Relaxed structures from a DFT study of Al on Ge's site next to Sb on Ge's site in Ge (Fd-3m); at the measured lattice

They can include metastable forms, forms that only their symmetry keeps from distorting, and reference structures, such as a clean host or a free molecule. Many lattices were held, and may come from another functional. Learned potentials proposed many of the starting structures, and made any amorphous part.

A supercell with the defect (1 Al, 214 Ge and 1 Sb atoms), relaxed in r2SCAN:
216
Lattice="-16.9712 0.0001 0 -0.0001 16.9732 0 0 0 -16.9735" pbc="T T T"
Ge -10.606 0.705 -16.263
Ge -4.966 0.725 -16.251
Ge -13.424 3.537 -16.252
Ge -7.781 3.536 -16.261
Ge -16.264 6.376 -16.252
Ge -10.606 6.366 -16.262
Ge -4.954 6.364 -16.262
Ge -13.434 9.194 -16.262
Ge -7.779 9.195 -16.264
Ge -2.123 9.195 -16.263
Ge -16.264 12.02 -16.261
Ge -10.606 12.022 -16.264
Ge -4.947 12.027 -16.269
Ge -13.436 14.847 -16.262
Ge -2.103 14.836 -16.251
Ge -7.774 14.854 -16.269
Ge -16.264 0.684 -16.247
Ge -2.146 3.536 -16.247
Ge -0.709 2.12 -14.853
Ge -9.193 4.952 -14.851
Ge -12.02 7.78 -14.851
Ge -6.365 7.782 -14.851
Ge -14.848 10.609 -14.851
Ge -9.191 10.61 -14.851
Ge -3.538 10.611 -14.852
Ge -12.018 13.436 -14.851
Ge -6.362 13.439 -14.854
Ge -9.19 16.264 -14.852
Ge -3.534 16.267 -14.864
Ge -12.012 2.12 -14.843
Ge -6.38 2.118 -14.836
Ge -14.85 4.951 -14.848
Ge -3.536 4.963 -14.839
Ge -0.709 7.788 -14.843
Ge -0.711 13.422 -14.836
Ge -14.837 16.266 -14.839
Ge -13.428 0.704 -13.427
Ge -7.79 0.705 -13.426
Ge -2.126 0.703 -13.439
Ge -16.268 3.532 -13.437
Ge -10.605 3.537 -13.432
Ge -4.955 3.536 -13.435
Ge -13.436 6.365 -13.435
Ge -7.78 6.365 -13.436
Ge -2.125 6.372 -13.427
Ge -16.263 9.196 -13.432
Ge -10.607 9.194 -13.437
Ge -4.952 9.195 -13.437
Ge -13.435 12.022 -13.436
Ge -7.778 12.024 -13.438
Ge -2.123 12.011 -13.426
Ge -16.264 14.846 -13.435
Ge -10.606 14.849 -13.437
Ge -4.948 14.854 -13.442
Ge -14.848 2.122 -12.024
Ge -9.196 2.122 -12.019
Ge -3.537 2.121 -12.026
Ge -12.02 4.952 -12.024
Ge -6.365 4.952 -12.023
Ge -0.707 4.952 -12.024
Ge -14.848 7.781 -12.024
Ge -9.192 7.781 -12.024
Ge -3.538 7.785 -12.02
Ge -12.02 10.609 -12.024
Ge -6.365 10.61 -12.025
Ge -0.707 10.605 -12.019
Ge -14.848 13.436 -12.023
Ge -9.191 13.437 -12.025
Ge -3.538 13.438 -12.026
Ge -12.015 16.264 -12.02
Ge -6.364 16.264 -12.026
Ge -0.708 16.264 -12.026
Ge -16.264 0.703 -10.612
Ge -10.605 0.704 -10.61
Ge -4.953 0.705 -10.61
Ge -13.435 3.535 -10.61
Ge -7.783 3.537 -10.611
Ge -2.125 3.536 -10.612
Ge -16.265 6.366 -10.61
Ge -10.608 6.365 -10.608
Ge -4.954 6.366 -10.609
Ge -13.436 9.193 -10.608
Ge -7.78 9.194 -10.609
Ge -2.125 9.196 -10.61
Ge -16.263 12.018 -10.611
Ge -10.607 12.022 -10.609
Ge -4.952 12.022 -10.61
Ge -13.434 14.848 -10.609
Ge -7.779 14.849 -10.61
Ge -2.123 14.848 -10.61
Ge -12.01 2.124 -9.205
Ge -6.373 2.12 -9.203
Ge -0.709 2.12 -9.203
Ge -14.846 4.955 -9.2
Ge -9.192 4.952 -9.195
Ge -3.538 4.952 -9.199
Ge -12.02 7.781 -9.196
Ge -6.365 7.78 -9.195
Ge -0.705 7.79 -9.205
Ge -14.848 10.609 -9.195
Ge -9.192 10.609 -9.195
Ge -3.538 10.605 -9.2
Ge -12.02 13.436 -9.195
Ge -6.365 13.436 -9.197
Ge -0.709 13.428 -9.203
Ge -14.849 16.264 -9.199
Ge -9.195 16.264 -9.2
Ge -3.539 16.262 -9.197
Ge -13.417 0.702 -7.798
Ge -7.789 0.704 -7.787
Ge -2.123 0.705 -7.785
Ge -16.266 3.535 -7.793
Ge -10.606 3.535 -7.78
Ge -4.964 3.537 -7.791
Ge -13.435 6.365 -7.78
Ge -7.781 6.365 -7.78
Ge -2.127 6.383 -7.798
Ge -16.265 9.196 -7.78
Ge -10.608 9.193 -7.78
Ge -4.954 9.194 -7.781
Ge -13.435 12.021 -7.78
Ge -7.78 12.022 -7.78
Ge -2.125 12.012 -7.787
Ge -16.263 14.838 -7.791
Ge -10.606 14.848 -7.781
Ge -4.954 14.847 -7.779
Ge -14.815 2.135 -6.4
Ge -9.192 2.122 -6.367
Ge -3.569 2.102 -6.383
Ge -12.016 4.955 -6.369
Ge -6.368 4.951 -6.365
Ge -0.694 4.986 -6.4
Ge -14.845 7.785 -6.369
Ge -9.192 7.781 -6.367
Ge -3.538 7.784 -6.366
Ge -12.02 10.609 -6.367
Ge -6.365 10.609 -6.367
Ge -0.707 10.609 -6.366
Ge -14.85 13.433 -6.365
Ge -9.193 13.436 -6.367
Ge -3.536 13.424 -6.378
Ge -0.727 16.233 -6.383
Ge -12.016 16.264 -6.366
Ge -6.378 16.266 -6.378
Ge -16.17 0.628 -5.045
Ge -10.604 0.703 -4.95
Ge -4.969 0.684 -4.951
Ge -2.201 3.631 -5.045
Ge -4.964 6.376 -4.951
Ge -7.783 9.196 -4.952
Ge -2.125 9.197 -4.95
Ge -10.605 12.018 -4.952
Ge -4.955 12.02 -4.95
Ge -13.425 14.838 -4.951
Ge -7.781 14.846 -4.95
Ge -2.145 14.832 -4.951
Ge -13.422 3.534 -4.949
Ge -7.779 3.532 -4.947
Ge -16.266 6.378 -4.949
Ge -10.605 6.366 -4.95
Ge -13.435 9.195 -4.95
Ge -16.268 12.022 -4.947
Ge -3.557 16.245 -3.554
Ge -12.012 2.12 -3.534
Ge -6.363 2.12 -3.535
Sb -0.713 2.116 -3.528
Ge -14.814 4.986 -3.549
Ge -9.192 4.952 -3.537
Ge -3.569 4.969 -3.517
Ge -12.01 7.791 -3.539
Ge -6.373 7.788 -3.534
Ge -0.709 7.788 -3.534
Ge -14.848 10.609 -3.537
Ge -9.196 10.605 -3.536
Ge -3.537 10.611 -3.535
Ge -12.013 13.428 -3.534
Ge -6.379 13.422 -3.533
Ge -0.709 13.439 -3.534
Ge -14.831 16.233 -3.517
Ge -9.19 16.264 -3.535
Ge -13.43 0.706 -2.12
Ge -7.777 0.703 -2.118
Ge -10.604 3.536 -2.118
Ge -4.97 3.536 -2.098
Ge -13.417 6.384 -2.116
Ge -7.789 6.373 -2.119
Ge -2.123 6.371 -2.12
Ge -16.264 9.197 -2.118
Ge -10.605 9.196 -2.119
Ge -4.953 9.195 -2.12
Ge -13.428 12.012 -2.119
Ge -7.789 12.012 -2.12
Ge -2.126 12.024 -2.118
Ge -16.264 14.832 -2.098
Ge -10.606 14.849 -2.12
Ge -4.965 14.837 -2.14
Al -2.228 0.6 -2.013
Ge -16.168 3.632 -2.041
Ge -14.831 2.102 -0.674
Ge -9.19 2.121 -0.706
Ge -3.559 2.139 -0.686
Ge -12.016 4.952 -0.705
Ge -6.377 4.963 -0.707
Ge -0.727 4.969 -0.674
Ge -14.849 7.784 -0.705
Ge -9.196 7.786 -0.705
Ge -3.539 7.782 -0.704
Ge -12.015 10.606 -0.705
Ge -6.364 10.611 -0.705
Ge -0.708 10.611 -0.706
Ge -14.837 13.424 -0.707
Ge -9.19 13.438 -0.706
Ge -3.534 13.449 -0.709
Ge -0.689 16.244 -0.685
Ge -12.018 16.262 -0.704
Ge -6.353 16.267 -0.709
